Simulation summary

hexagonal BaTaSe3 (space group #194) / r2SCAN+rVV10 / volume per atom 26 Å³/atom
Sr2AuSb (space group Fm-3m) / r2SCAN+rVV10 / volume per atom 30 Å³/atom